Computed values

Tl2BaPbCl6 [P21/c] / r2SCAN+rVV10 / EFG tensor eigenvalue V$_{zz}$ for Tl: -5.06 ×10²¹ V/m² / EFG asymmetry parameter η at the Tl site: 0.98 / EFG tensor eigenvalue V$_{zz}$ for Ba: 3.79 ×10²¹ V/m² / EFG asymmetry parameter η at the Ba site: 0.58 / Ba quadrupolar coupling magnitude: 21.6 MHz / highest Ba NQR frequency: 11.4 MHz
Ba2MgPd4Bi3 [P-4m2] / r2SCAN+rVV10 / EFG tensor eigenvalue V$_{zz}$ for Ba: -1.34 ×10²¹ V/m² / EFG asymmetry parameter η at the Ba site: 0.60 / Ba quadrupolar coupling magnitude: 7.66 MHz / highest Ba NQR frequency: 4.05 MHz / EFG tensor eigenvalue V$_{zz}$ for Mg: 1.26 ×10²¹ V/m² / EFG asymmetry parameter η at the Mg site: 0.00
SrAg2SnSe2S2 [C2] / r2SCAN+rVV10 / EFG tensor eigenvalue V$_{zz}$ for Ag: -12.7 ×10²¹ V/m² / EFG asymmetry parameter η at the Ag site: 0.83 / EFG tensor eigenvalue V$_{zz}$ for Sr: -2.25 ×10²¹ V/m² / EFG asymmetry parameter η at the Sr site: 0.03 / Sr quadrupolar coupling magnitude: 16.6 MHz / highest Sr NQR frequency: 2.76 MHz
Rb$_4$P$_{21}$I [No. 63] / r2SCAN+rVV10 / EFG tensor eigenvalue V$_{zz}$ for I: -4.62 ×10²¹ V/m² / EFG asymmetry parameter η at the I site: 0.94 / I quadrupolar coupling magnitude: 76.9 MHz / highest I NQR frequency: 20.5 MHz
LaCu$_2$Al$_4$ [No. 62] / r²SCAN / EFG tensor eigenvalue V$_{zz}$ for La: 4.64 ×10²¹ V/m² / EFG asymmetry parameter η at the La site: 0.67 / La quadrupolar coupling magnitude: 23.1 MHz / highest La NQR frequency: 4.71 MHz
ZrNbW$_6$ [No. 123] / r²SCAN / EFG tensor eigenvalue V$_{zz}$ for Zr: 0.64 ×10²¹ V/m² / EFG asymmetry parameter η at the Zr site: 0.00 / Zr quadrupolar coupling magnitude: 2.74 MHz / highest Zr NQR frequency: 0.822 MHz / EFG tensor eigenvalue V$_{zz}$ for Nb: -0.69 ×10²¹ V/m² / EFG asymmetry parameter η at the Nb site: 0.00
Y5CuIn4 [P4/mmm] / r²SCAN / EFG tensor eigenvalue V$_{zz}$ for Cu: 1.73 ×10²¹ V/m² / EFG asymmetry parameter η at the Cu site: 0.00 / Cu quadrupolar coupling magnitude: 9.18 MHz / highest Cu NQR frequency: 4.59 MHz
LiAu3Sn4 [P63mc] / r²SCAN / EFG tensor eigenvalue V$_{zz}$ for Li: -0.02 ×10²¹ V/m²
Sr2CoF6 [P21/c] / r2SCAN+U / EFG tensor eigenvalue V$_{zz}$ for Sr: -4.45 ×10²¹ V/m² / EFG asymmetry parameter η at the Sr site: 0.49 / Sr quadrupolar coupling magnitude: 32.8 MHz / highest Sr NQR frequency: 5.36 MHz / EFG tensor eigenvalue V$_{zz}$ for Co: 10.4 ×10²¹ V/m² / EFG asymmetry parameter η at the Co site: 0.61
K$_2$SrThTe$_4$ [No. 10] / r2SCAN+rVV10 / EFG tensor eigenvalue V$_{zz}$ for Sr: 1.70 ×10²¹ V/m² / EFG asymmetry parameter η at the Sr site: 0.36 / Sr quadrupolar coupling magnitude: 12.5 MHz / highest Sr NQR frequency: 2.07 MHz / EFG tensor eigenvalue V$_{zz}$ for Th: -14.1 ×10²¹ V/m² / EFG asymmetry parameter η at the Th site: 0.57
Cs$_5$Au$_2$OI [No. 71] / r2SCAN+rVV10 / EFG tensor eigenvalue V$_{zz}$ for O: -2.39 ×10²¹ V/m² / EFG asymmetry parameter η at the O site: 0.13 / O quadrupolar coupling magnitude: 1.48 MHz / highest O NQR frequency: 0.442 MHz / EFG tensor eigenvalue V$_{zz}$ for I: 3.66 ×10²¹ V/m² / EFG asymmetry parameter η at the I site: 0.15
FrNa$_4$I$_5$ [No. 12] / r2SCAN+rVV10 / EFG tensor eigenvalue V$_{zz}$ for Fr: -18.2 ×10²¹ V/m² / EFG asymmetry parameter η at the Fr site: 0.65
Au5Ga2Sb2 [P-1] / r²SCAN / EFG tensor eigenvalue V$_{zz}$ for Ga: -4.78 ×10²¹ V/m² / EFG asymmetry parameter η at the Ga site: 1 / Ga quadrupolar coupling magnitude: 19.8 MHz / highest Ga NQR frequency: 11.4 MHz / EFG tensor eigenvalue V$_{zz}$ for Sb: -8.53 ×10²¹ V/m² / EFG asymmetry parameter η at the Sb site: 0.58
BaAg$_4$In$_2$ [No. 140] / r²SCAN / EFG tensor eigenvalue V$_{zz}$ for Ba: 15.7 ×10²¹ V/m² / EFG asymmetry parameter η at the Ba site: 0.00 / Ba quadrupolar coupling magnitude: 89.7 MHz / highest Ba NQR frequency: 44.8 MHz / EFG tensor eigenvalue V$_{zz}$ for Ag: -5.08 ×10²¹ V/m² / EFG asymmetry parameter η at the Ag site: 0.59
BiCdIrO$_6$ [No. 163] / r²SCAN / EFG tensor eigenvalue V$_{zz}$ for Bi: 22.2 ×10²¹ V/m² / EFG asymmetry parameter η at the Bi site: 0.00 / Bi quadrupolar coupling magnitude: 226 MHz / highest Bi NQR frequency: 37.7 MHz / EFG tensor eigenvalue V$_{zz}$ for Cd: 1.16 ×10²¹ V/m² / EFG asymmetry parameter η at the Cd site: 0.00
Sr$_2$RhIr [No. 8] / r2SCAN+rVV10 / EFG tensor eigenvalue V$_{zz}$ for Rh: 3.83 ×10²¹ V/m² / EFG asymmetry parameter η at the Rh site: 0.86
TiMnSi [No. 62] / r²SCAN / EFG tensor eigenvalue V$_{zz}$ for Ti: -1.01 ×10²¹ V/m² / EFG asymmetry parameter η at the Ti site: 0.80 / Ti quadrupolar coupling magnitude: 6.01 MHz / highest Ti NQR frequency: 1.20 MHz / EFG tensor eigenvalue V$_{zz}$ for Mn: 1.78 ×10²¹ V/m² / EFG asymmetry parameter η at the Mn site: 0.73
Sr$_2$Pd$_3$GaAl$_4$ [No. 115] / r²SCAN / EFG tensor eigenvalue V$_{zz}$ for Sr: 2.36 ×10²¹ V/m² / EFG asymmetry parameter η at the Sr site: 0.61 / Sr quadrupolar coupling magnitude: 17.4 MHz / highest Sr NQR frequency: 2.81 MHz / EFG tensor eigenvalue V$_{zz}$ for Ga: -5.56 ×10²¹ V/m² / EFG asymmetry parameter η at the Ga site: 0.00
MgZr$_4$Te$_8$ [No. 12] / r2SCAN+rVV10 / EFG tensor eigenvalue V$_{zz}$ for Mg: -0.64 ×10²¹ V/m² / EFG asymmetry parameter η at the Mg site: 0.03 / Mg quadrupolar coupling magnitude: 3.08 MHz / highest Mg NQR frequency: 0.924 MHz
Ti$_5$Si$_2$P [No. 140] / r²SCAN / EFG tensor eigenvalue V$_{zz}$ for Si: 2.35 ×10²¹ V/m² / EFG asymmetry parameter η at the Si site: 0.75 / EFG tensor eigenvalue V$_{zz}$ for P: 1.73 ×10²¹ V/m² / EFG asymmetry parameter η at the P site: 0.00
C$_8$H$_{13}$NO$_7$ [No. 2] / r2SCAN+rVV10 / EFG tensor eigenvalue V$_{zz}$ for N: 2.83 ×10²¹ V/m² / EFG asymmetry parameter η at the N site: 0.06 / N quadrupolar coupling magnitude: 1.40 MHz / highest N NQR frequency: 1.07 MHz
Sr$_2$Mg$_{12}$Ga$_7$ [No. 147] / r²SCAN / EFG tensor eigenvalue V$_{zz}$ for Sr: -2.52 ×10²¹ V/m² / EFG asymmetry parameter η at the Sr site: 0.00 / Sr quadrupolar coupling magnitude: 18.6 MHz / highest Sr NQR frequency: 3.09 MHz
Li2BaTiSe4 [I-42m] / r2SCAN+rVV10 / EFG tensor eigenvalue V$_{zz}$ for Li: 0.164 ×10²¹ V/m² / EFG asymmetry parameter η at the Li site: 0.00 / Li quadrupolar coupling magnitude: 0.159 MHz / highest Li NQR frequency: 0.079 MHz / EFG tensor eigenvalue V$_{zz}$ for Ba: -2.42 ×10²¹ V/m² / EFG asymmetry parameter η at the Ba site: 0.00
Ca$_2$Fe$_2$Si$_2$C [No. 12] / r²SCAN / EFG tensor eigenvalue V$_{zz}$ for Ca: 0.23 ×10²¹ V/m² / EFG asymmetry parameter η at the Ca site: 0.80 / Ca quadrupolar coupling magnitude: 0.228 MHz / highest Ca NQR frequency: 0.045 MHz / EFG tensor eigenvalue V$_{zz}$ for Fe: -1.17 ×10²¹ V/m² / EFG asymmetry parameter η at the Fe site: 0.88
Hf$_4$VN$_4$ [No. 87] / r²SCAN / EFG tensor eigenvalue V$_{zz}$ for Hf: -6.44 ×10²¹ V/m² / EFG asymmetry parameter η at the Hf site: 0.21 / Hf quadrupolar coupling magnitude: 525 MHz / highest Hf NQR frequency: 112 MHz / EFG tensor eigenvalue V$_{zz}$ for V: -3.11 ×10²¹ V/m² / EFG asymmetry parameter η at the V site: 0.00
NiPt$_8$Au$_2$ [No. 12] / r²SCAN / EFG tensor eigenvalue V$_{zz}$ for Ni: 3.17 ×10²¹ V/m² / EFG asymmetry parameter η at the Ni site: 0.86 / Ni quadrupolar coupling magnitude: 12.4 MHz / highest Ni NQR frequency: 6.92 MHz
Bi2AmO4Br [P4/mmm] / r²SCAN / EFG tensor eigenvalue V$_{zz}$ for Bi: -21.9 ×10²¹ V/m² / EFG asymmetry parameter η at the Bi site: 0.00 / Bi quadrupolar coupling magnitude: 223 MHz / highest Bi NQR frequency: 37.2 MHz / EFG tensor eigenvalue V$_{zz}$ for O: 6.76 ×10²¹ V/m² / EFG asymmetry parameter η at the O site: 0.86
La$_2$ZnNiO$_6$ [No. 148] / r2SCAN+U / EFG tensor eigenvalue V$_{zz}$ for La: 5.84 ×10²¹ V/m² / EFG asymmetry parameter η at the La site: 0.00 / La quadrupolar coupling magnitude: 29.1 MHz / highest La NQR frequency: 6.23 MHz / EFG tensor eigenvalue V$_{zz}$ for Zn: 0.60 ×10²¹ V/m² / EFG asymmetry parameter η at the Zn site: 0.00
Ti$_4$NiBi$_2$ [No. 140] / r²SCAN / EFG tensor eigenvalue V$_{zz}$ for Ti: 2.98 ×10²¹ V/m² / EFG asymmetry parameter η at the Ti site: 0.39 / Ti quadrupolar coupling magnitude: 17.8 MHz / highest Ti NQR frequency: 3.75 MHz / EFG tensor eigenvalue V$_{zz}$ for Ni: 2.07 ×10²¹ V/m² / EFG asymmetry parameter η at the Ni site: 0.00
LaNiBN [No. 129] / r²SCAN / EFG tensor eigenvalue V$_{zz}$ for N: -0.89 ×10²¹ V/m² / EFG asymmetry parameter η at the N site: 0.00 / N quadrupolar coupling magnitude: 0.440 MHz / highest N NQR frequency: 0.330 MHz
Rb$_5$SiAs$_3$ [No. 62] / r2SCAN+rVV10 / EFG tensor eigenvalue V$_{zz}$ for Si: 5.46 ×10²¹ V/m² / EFG asymmetry parameter η at the Si site: 0.08
La$_3$Ni$_7$Ag$_2$ [No. 166] / r²SCAN / EFG tensor eigenvalue V$_{zz}$ for Ag: -12.8 ×10²¹ V/m² / EFG asymmetry parameter η at the Ag site: 0.00